Calculated properties

Within PBEsol, SnHgAg2S4 (I-42m) is found to have a cell volume per atom of 23.9 Å3/atom.